First-principles data

[DFT (PBE)] YSc₄Al₃N₈ (Pm): mean atomic volume = 11 Å³ per atom
[r2SCAN meta-GGA] Pd₂Au₃Ag (C2/m): mean atomic volume = 17 Å³ per atom